Computed values

ωB97X-D3(BJ) predicts that the reactant complex of the gas-phase insertion MoOCl3 + SiCl2 → MoO(SiCl3)Cl2 (doublet) has a Mo-Cl distance (bond that the reaction breaks) of 2.44 Å, a Mo-Cl Mayer bond order (bond that the reaction breaks) of 0.62, a Mo-Si distance (bond that the reaction forms) of 3.50 Å, a Mo-Si Mayer bond order (bond that the reaction forms) of 0.03, a Si-Cl distance (bond that the reaction forms) of 2.33 Å and a Si-Cl Mayer bond order (bond that the reaction forms) of 0.65.

ωB97X-D3(BJ) gives the pre-reaction complex for the gas-phase abstraction reaction MoO2Cl2 + SiCl3 → MoO2Cl + SiCl4 (doublet) a Mo-Cl distance (bond that the reaction breaks) of 2.24 Å, a Mo-Cl Mayer bond order (bond that the reaction breaks) of 1.03, a Si-Cl distance (bond that the reaction forms) of 4.42 Å and a Si-Cl Mayer bond order (bond that the reaction forms) of 0.00.